First-principles data

We ran r²SCAN+rVV10 on trigonal Bi6 Li1 Na1 Pb1 Sn1 in P3m1 and found that its volume is 32.5 Å³ per atom.

We ran HSE06 hybrid DFT on cubic Au3 Ge2 P6 Si3 in I4̄3m (temperature: 300) and found that its lattice thermal conductivity along c at 300 K by the Boltzmann equation in HSE06 is 0.49 W/(m K).

When the cubic Ca1 O4 Y2(100) surface in Fd3̄m is calculated with r2SCAN meta-GGA, the surface energy is 1.08 J/m².

When the triclinic Bi3 F16 Rb4 Sb1(010) surface in P1 is calculated with DFT (PBEsol), the surface energy is 0.29 J/m².

When the rhombohedral As7 Li1 Na6 S14 Sc14(31̄2̄4) surface in R3 is calculated with r²SCAN+rVV10, the surface energy is 0.80 J/m².

In experiments on BeAl2O4 (alexandrite, Pnma), the thermal conductivity is 0.23 W/(cm K), or 23 W/(m K) (300 K). When rhombohedral beryllium aluminate (BeAl₂O₄) in R3̄ (temperature: 300) is calculated with r2SCAN meta-GGA, the lattice thermal conductivity along c at 300 K by the Boltzmann equation in r2SCAN is 49.80 W/(m K) and the ratio of the lattice thermal conductivity to the linear expansion at 300 K in r2SCAN is 19.82 MW/m.

We ran r2SCAN meta-GGA on monoclinic Cu1 Ni5 S4 in C2 (spin-orbit: if heavy) and found that its phonon-limited resistivity at 300 K along the best direction in r2SCAN, with any correction for spin-orbit coupling is 25.37 μΩ cm, its ratio of the highest to the lowest resistivity by direction in r2SCAN, with any correction for spin-orbit coupling is 1.42, its phonon-limited resistivity at 77 K by Ziman's formula in r2SCAN, with any correction for spin-orbit coupling is 3.29 μΩ cm, its rise of the phonon-limited resistivity with temperature at 300 K in r2SCAN, with any correction for spin-orbit coupling is 0.392 % per K, its Drude lifetime of the electrons at 300 K in r2SCAN, with any correction for spin-orbit coupling is 19.6 fs and its plasma energy in r2SCAN, with any correction for spin-orbit coupling is 2.88 eV.

When tetragonal Ba1 Mg1 Rb1 Sb1 Sr3 Te4 in P4/nmm is calculated with HSE06 hybrid DFT, the calculated least direct gap is 0.81 eV.